formula	symmetry	functional	formation energy [eV/atom]
ZnCu2As2	I4/mmm	r²SCAN+rVV10	0.16